{"formula": "Ag2CuAsSe4", "sg": "I-4", "case": "holes", "xc": "r2SCAN with spin–orbit coupling", "remark": "The undoped crystal's own electrons and holes change the coefficient by 10 μV/K or more up to 10¹⁹ per cm³ at 300 K, up to 10²⁰ at 600 K and up to 10²⁰ at 900 K, and the second set's often at heavier doping and lower temperature too. Those values, of which some even have their sign reversed, hang on the gap, and on giving electrons and holes the same relaxation time. r2SCAN can close a real gap. HSE06 gives these bands a gap of 0.41 eV", "thermopower S with 1e+18 carriers/cm³ at 300 K [μV K⁻¹]": -28, "thermopower S with 1e+19 carriers/cm³ at 300 K [μV K⁻¹]": 133, "thermopower S with 1e+20 carriers/cm³ at 300 K [μV K⁻¹]": 134, "thermopower S with 1e+21 carriers/cm³ at 300 K [μV K⁻¹]": 58}
{"formula": "triclinic C₇H₅NO₅Sr", "sg": "P1̄", "case": "hole-type charge carriers", "xc": "r2SCAN with spin–orbit coupling", "remark": "The holes are so heavy that they may hop rather than move in bands, which the calculation assumes", "thermopower S with 1e+18 carriers/cm³ at 300 K [μV K⁻¹]": 722, "thermopower S with 1e+19 carriers/cm³ at 300 K [μV K⁻¹]": 524, "thermopower S with 1e+20 carriers/cm³ at 300 K [μV K⁻¹]": 325, "thermopower S with 1e+21 carriers/cm³ at 300 K [μV K⁻¹]": 128}
{"formula": "tetragonal BaCuTeF", "sg": "P4/nmm", "case": "mobile electrons", "xc": "r2SCAN with spin–orbit coupling", "thermopower S with 1e+18 carriers/cm³ at 300 K [μV K⁻¹]": -387, "thermopower S with 1e+19 carriers/cm³ at 300 K [μV K⁻¹]": -198, "thermopower S with 1e+20 carriers/cm³ at 300 K [μV K⁻¹]": -63}
{"formula": "monoclinic Ba₂CaGa₂P₄", "sg": "C2/m", "case": "hole-type charge carriers", "xc": "r2SCAN with spin–orbit coupling", "remark": "The undoped crystal's own electrons and holes change the coefficient by 10 μV/K or more up to 10¹⁹ per cm³ at 600 K and up to 10²⁰ at 900 K, and the second set's often at heavier doping and lower temperature too. Those values, of which some even have their sign reversed, hang on the gap, and on giving electrons and holes the same relaxation time. r2SCAN usually makes a gap too narrow. HSE06 gives these bands a gap of 0.86 eV", "thermopower S with 1e+18 carriers/cm³ at 300 K [μV K⁻¹]": 618, "thermopower S with 1e+19 carriers/cm³ at 300 K [μV K⁻¹]": 420, "thermopower S with 1e+20 carriers/cm³ at 300 K [μV K⁻¹]": 228, "thermopower S with 1e+21 carriers/cm³ at 300 K [μV K⁻¹]": 61}